DFT results

Within rev-vdW-DF2//r²SCAN+rVV10, the etch step *RuO + *F → RuOF(g) (the Ru is an adatom, and takes F from the terrace) on Ru(0001) with 4.0 F/nm² on the terrace (1.01 nm^2 surface supercell) (remark: not checked against measurements; a structure isn't fully relaxed) is found to have a ΔE_reaction (product adsorbed, most stable form found) of -0.57 eV.
CH2CHCH* → CHCHCH* + H* on Al/Rh-terminated RhAl(110) was studied in optB88-vdW//rev-vdW-DF2 (remark: not checked against measurements), where its ΔEr (each adsorbed species calculated separately) equals 0.09 eV.
Within rev-vdW-DF2 on r²SCAN+rVV10 geometries, the reaction Si-CH3 + HF → Si-F + CH4 of one molecule with one Si-CH3 bond in amorphous SiC:H dielectric whose H atomic fraction is 42% (represented by Si40C44H60) (for one 1.85 Å bond chosen for a low-energy transition state, attacked Si bonded to 4 C, leaving C bonded to 3 H and 1 Si at 105°, 111° and 116° to that bond) (remark: the same calculation in r2SCAN+rVV10 missed its lab check on reaction energies; the glass is a bond-switching model) is found to have a reaction energy (relative to the gas-phase molecule and pristine glass, by-product in the gas phase, negative if exothermic) of -1.74 eV.
Within r²SCAN+rVV10, the reaction BuCCH → C6H9* + H* (by C-H scission; BuCCH = 1-hexyne) on a-Al2O3 with an OH site density of 7.2 sites/nm² (simulation cell cross-section 1.11 nm²) (remark: not checked against measurements; one patch of a glass that a learned potential made; the slab has a lower form) is found to have a reaction energy with the products still adsorbed, referenced to the separated reactants of -0.22 eV.
Within rev-vdW-DF2, the reaction CHCHCHCHCH* → CHCHCCHCH* + H* on Al-terminated θ-CuAl2(001) (remark: not checked against measurements) is found to have a ΔEr (each adsorbed species calculated separately) of 0.14 eV.
Within rev-vdW-DF2, the cyclo[CH(CH2CH3)CH2CH2CH2CH2](a) → cyclo[C(CH2CH3)CH2CH2CH2CH2](a) + H(a) step on a RuAl(100) slab with Al termination (remark: not checked against measurements) is found to have a ΔEr (each adsorbed species calculated separately) of 0.25 eV.
The reaction AlMe2(OiPr) → AlC4H10O* + CH3* (AlMe2(OiPr) = isopropoxodimethylaluminium) at a full inhibitor layer of (dimethylamino)trimethylsilane (bound by SiMe3(NMe2) → SiC5H14N* + ½ H2; 2.0 per nm²), less one molecule per cell, on clean W(110) surface (simulation cell cross-section 1.48 nm²) was studied in rev-vdW-DF2//r²SCAN+rVV10 (remark: not checked against measurements), where its reaction energy with the products still adsorbed, referenced to the separated reactants equals -2.62 eV.
Within r²SCAN+rVV10//rev-vdW-DF2, Al(CH3CH(CH2)CH3)Br_ads → Al(CH3CH(CH2)CH3)_ads + Br_ads on Al3Ti(110) (Al termination) (remark: this method puts whole depositions too far uphill) is found to have a ΔEr (each adsorbed species calculated separately) of 0.19 eV.
the dissociation of adsorbed COOH into adsorbed CO2 and H on O-precovered Mo(110) (10.7 O atoms per nm²) (cell cross-section 1.12 nm^2) was studied in RPBE//rev-vdW-DF2 (remark: not checked against measurements; the layer rearranges into a lower form than its reference; the layer has a lower arrangement that the search missed), where its ΔEr (each adsorbed species calculated separately) equals 0.49 eV.
the reaction CH2NH* → CHNH* + H* on Al-terminated γ-TiAl(110) was studied in optB88-vdW//rev-vdW-DF2 (remark: not checked against measurements), where its ΔEr (each adsorbed species calculated separately) equals -0.41 eV.
Within rev-vdW-DF2, the HBr* + O* → OH* + Br* step on the Si-terminated (110) facet of Mo3Si (remark: not checked against measurements) is found to have a ΔEr (each adsorbed species calculated separately) of -1.02 eV.
The reaction SiH4 → SiH3* + H* (opening one of the surface's Si-Si bonds) on H-capped silicon (100)-(2×1) surface, one H on each atom of the dimers (simulation cell cross-section 1.18 nm²) was studied in r²SCAN+rVV10 (remark: not checked against measurements), where its reaction energy with the products still adsorbed, referenced to the separated reactants equals -0.22 eV.
Within r²SCAN+rVV10, the reaction B-O + H2O → B-OH + H-O of one molecule with one B-O bond in BPSG (Si28B6P4O75 model, Si:B:P = 14:3:2) (avg. over 3 typical bond sites) (remark: this method missed its lab check on reaction energies; the glass is a bond-switching model) is found to have a reaction energy relative to the gas-phase molecule and the pristine glass (negative = exothermic) of -0.31 eV.
SiCl3N(CH3)2* dissociation to N(CH3)2* + SiCl3* on Mo5Si3(110)-Si was studied in optB88-vdW//rev-vdW-DF2 (remark: not checked against measurements), where its ΔEr (each adsorbed species calculated separately) equals -1.22 eV.
Within r²SCAN+rVV10, the reaction [C5H9O2]* + HfCp(NMe2)3 → NMe2* + [C5H9O2]Hf(C5H5)(NMe2)2* (HfCp(NMe2)3 = (cyclopentadienyl)tris(dimethylamido)hafnium) at a full inhibitor layer of pivalic acid (bound by tBuCOOH → C5H9O2* + ½ H2; 3.4 per nm²) on clean Cu(111) surface (simulation cell cross-section 1.48 nm²) (remark: not checked against measurements; a surface atom is drawn up, over an unknown barrier) is found to have a reaction energy with the products still adsorbed, referenced to the separated reactants of -0.08 eV.
The reaction MoO2Cl2 → MoO2Cl2* (between the inhibitors) at a full inhibitor layer of benzotriazole (bound by benzotriazole → C6H4N3* + ½ H2; 5.0 per nm²), less one molecule per cell, on TiN(100) (clean surface) (simulation cell cross-section 1.78 nm²) was studied in rev-vdW-DF2//r²SCAN+rVV10 (remark: not checked against measurements), where its reaction energy with the products still adsorbed, referenced to the separated reactants equals -1.49 eV.